| crystal | space group | case | method | remark | E<sub>form</sub> [eV] |
|---|---|---|---|---|---|
| InGa<sub>4</sub>AlSb<sub>6</sub> | P3m1 | neutral missing gallium atom (site 1 of 4), 36-atom cell, chemical potentials of the pure elements | SevenNet-l3i5 (machine-learned potential) | - | 1.32 |
| ordered InAs<sub>0.25</sub>Sb<sub>0.75</sub> | P-4m2 | neutral missing antimony atom (site 1 of 2), 32-atom cell, chemical potentials of the pure elements | SevenNet-l3i5 (machine-learned potential) | - | 1.54 |
| ZrTiN2 | P4/mmm | neutral Zr vacancy, under +1.5% of biaxial strain in the (001) plane, 32-atom cell, from the pure elements | r²SCAN | doubtful: it includes the strain energy of another functional's geometry | 3.56 |
| ZrTaCN | P3m1 | neutral missing tantalum atom, 36-atom cell, chemical potentials of the pure elements | GGA-PBE | - | 5.17 |
| NbSiC2 | P3m1 | neutral C vacancy (next to 4 Nb), 32-atom cell, from the pure elements | DFT-LDA | - | 0.31 |
| BaCu3O4 | Cmmm | neutral Cu vacancy (site 2 of 2), 32-atom cell, from the pure elements | WC | doubtful: it includes the strain energy of another functional's geometry | 1.17 |
| Ge<sub>5</sub>Si<sub>7</sub> | Cm | neutral missing silicon atom (site 2 of 7), in the germanium-rich limit, using a cell of 36 atoms | DFT-LDA | doubtful: it includes the strain energy of another functional's geometry | 3.46 |
| Cd3SSeTe | P3m1 | neutral Te_Se (site 2 of 2), 36-site supercell, all Δμ = 0 relative to the elemental phases | MACE-MPA-0+D3(BJ) (machine-learned potential) | - | 0.48 |
| rock-salt zirconium(III) nitride | - | neutral missing zirconium atom, in the nitrogen-rich limit, using a cell of 54 atoms | optB88-vdW | doubtful: it includes the strain energy of another functional's geometry | -1.45 |
| ordered In<sub>0.6</sub>Ga<sub>0.4</sub>P<sub>0.6</sub>As<sub>0.4</sub> | Imm2 | neutral missing gallium atom (next to 4 P), 30-atom cell, chemical potentials of the pure elements | PET-OMat-S (machine-learned potential) | - | 3.91 |
| SnSi<sub>4</sub>C | P3m1 | neutral missing silicon atom (next to 3 C and 1 Si), biaxially strained by -1.6% in the (0001) plane (ordered-cell indices), supercell of 24 atoms, chemical potentials of the pure elements | PET-OMat-S (machine-learned potential) | - | -1.02 |
| ordered W<sub>0.5</sub>Mo<sub>0.5</sub>S<sub>0.5</sub>Se<sub>1.5</sub> | P3m1 | neutral sulfur on the tungsten site, 24-atom cell, chemical potentials of the pure elements | PET-OMat-S+D3(BJ) (machine-learned potential) | - | 4.09 |
| ordered Cd<sub>0.5</sub>Zn<sub>0.5</sub>O | P-4m2 | neutral missing zinc atom, 32-atom cell, chemical potentials of the pure elements | r²SCAN | doubtful: it includes the strain energy of another functional's geometry | 6.01 |
| MoSiC<sub>2</sub> | P3m1 | neutral missing silicon atom (site 2 of 2), 32-atom cell, chemical potentials of the pure elements | PET-OMAD-S (machine-learned potential) | - | 6.38 |
| Hf<sub>4</sub>C<sub>3</sub>N | R-3m | neutral missing carbon atom (site 1 of 2), 32-atom cell, chemical potentials of the pure elements | PET-OMat-S (machine-learned potential) | - | 2.10 |
| BaCuGaP<sub>2</sub> | I-4m2 | neutral gallium on the copper site, 25-atom cell, chemical potentials of the pure elements | PET-MAD-S 1.6 (machine-learned potential) | - | 0.90 |
| AlGa<sub>5</sub>Se<sub>3</sub>S<sub>3</sub> | - | neutral selenium on the gallium site (next to 1 Al, 2 S and 1 Se) in a sheet, 36-atom cell, chemical potentials of the pure elements | r²SCAN | doubtful: it includes the strain energy of another functional's geometry | 2.09 |
| Ba<sub>2</sub>TiTaO<sub>6</sub> | P4/mmm | neutral missing oxygen atom (next to 1 Ta and 1 Ti), 30-atom cell, chemical potentials of the pure elements | GGA-PBEsol | - | 6.49 |
| ordered W<sub>0.5</sub>Mo<sub>0.5</sub>Si<sub>2</sub> | P4/mmm | neutral missing silicon atom (next to 1 Mo, 5 Si and 4 W), 24-atom cell, chemical potentials of the pure elements | GGA-PBEsol | - | 3.08 |
| Al3B5N8 | Cm | neutral B vacancy (site 4 of 5), 32-atom cell, from the pure elements | r²SCAN+D4 | doubtful: it includes the strain energy of another functional's geometry | 7.05 |
| Cs2RbAgF6 | Fm-3m | neutral Cs-on-Rb antisite, 40-atom cell, from the pure elements | GGA-PBE | - | 0.21 |
| ordered HfSnS<sub>3.5</sub>Se<sub>0.5</sub> | Cm | neutral missing sulfur atom (site 4 of 5), 24-atom cell, chemical potentials of the pure elements | GGA-PBEsol | - | 1.47 |
| ordered Ge<sub>0.75</sub>Si<sub>0.25</sub> | R3m | neutral silicon on the germanium site (next to 3 Ge and 1 Si), in the germanium-rich limit, using a cell of 28 atoms | PET-OMAD-S (machine-learned potential) | - | -0.03 |
| PtPdTe<sub>2</sub>Se<sub>2</sub> | Pm | neutral tellurium on the palladium site, 24-atom cell, chemical potentials of the pure elements | GGA-PBE | - | 1.44 |